r²SCAN predicts that tetragonal Sr₂MnIrGe₂ [P-4m2, tetragonal] has a calculated bandgap energy of 0.00 eV.
an optimally tuned hybrid with spin-orbit coupling predicts that orthorhombic Y₂TiSnO₇ [Imma, orthorhombic] has a calculated bandgap energy of 5.08 eV.
HSE predicts that rhombohedral Tl₇Sm₆GaSe₁₄ [R-3, rhombohedral] (remark: 4f levels left out) has a calculated bandgap energy of 0.81 eV.
HSE predicts that orthorhombic LiInF₄ [Pbcn, orthorhombic] has a calculated bandgap energy of 6.69 eV.
r²SCAN gives hexagonal BaCu₃Zn₂ [P6/mmm, hexagonal] a calculated bandgap energy of 0.00 eV.
r²SCAN predicts that orthorhombic CsAgBeS₂ [Cmme, orthorhombic] has a calculated bandgap energy of 2.46 eV.
HSE predicts that rock-salt InN has a calculated bandgap energy of 1.04 eV. When InN (wurtzite, P63mc) is measured, the band gap is 0.69 eV (0 K).
DD-RSH-CAM with spin-orbit coupling predicts that orthorhombic SrCu₂SiSe₄ [Ama2, orthorhombic] has a calculated bandgap energy of 2.96 eV.
HSE gives WSiO5 [Cc] a calculated bandgap energy of 4.60 eV.
HSE predicts that rhombohedral TlScTe₂ [R-3m, rhombohedral] has a calculated bandgap energy of 0.51 eV.
GGA-PBE predicts that hexagonal BaPt [P6₃/mmc, hexagonal] has a calculated bandgap energy of 0.00 eV.
HSE gives Rb3VO4 [P21/m] a calculated bandgap energy of 5.46 eV.
HSE predicts that PbLaBiO6 [P312] has a calculated bandgap energy of 3.09 eV.
r2SCAN+rVV10 gives hexagonal YAuS₂ [P6₃/mmc, hexagonal] a calculated bandgap energy of 1.87 eV.
r²SCAN predicts that Ir3In3B [P-62m] has a calculated bandgap energy of 0.00 eV.
HSE06+D3 predicts that LiSrBi [Pnma] has a calculated bandgap energy of 0.93 eV.